We ran PET-MAD-S 1.6+D3(BJ) (machine-learned potential) on trigonal Al4TeSeS2 in P3m1 and found that its bulk modulus K is 31 GPa.
We ran SevenNet-0 (machine-learned potential) on Ni$_6$PtCo$_3$Fe$_2$ in Pm and found that its bulk modulus K is 206 GPa.
When GaInSe$_2$ in R3m is calculated with MACE-MPA-0+D3(BJ) (machine-learned potential), the bulk modulus K is 34 GPa.
We ran PET-MAD-S 1.6 (machine-learned potential) on Na$_2$Ba$_2$CS in P-6m2 and found that its bulk modulus K is 34 GPa.
When CuO in P6$_3$mc is calculated with PET-MAD-S 1.6 (machine-learned potential), the bulk modulus K is 158 GPa.
When Se in Pm-3m (started as R-3m) is calculated with r2SCAN+D4, the bulk modulus K is 80 GPa. When Se (P3121) is measured, the bulk modulus is 7.9 GPa (298 K, isothermal, crystalline).
We ran PET-MAD-S 1.6+D3(BJ) (machine-learned potential) on In$_6$BAs$_7$ in R3m and found that its bulk modulus K is 60 GPa.
We ran DFT-PBEsol on Nb$_2$AsP in P-6m2 and found that its bulk modulus K is 187 GPa.
When Ir$_3$Ta in Pm-3m (at the lattice parameters of FeIr$_3$) is calculated with DFT-PBE, the bulk modulus K is 459 GPa.
When TiMg$_4$N$_4$ in P-43m is calculated with DFT-PBEsol, the bulk modulus K is 134 GPa.
When SnCsI$_3$ in Pm-3m (at the lattice parameters of CsSnBr$_3$) is calculated with DFT-r2SCAN, the bulk modulus K is 40 GPa.
When Nb$_2$SrCaO$_6$ in P4/mmm is calculated with DFT-PBEsol, the bulk modulus K is 191 GPa.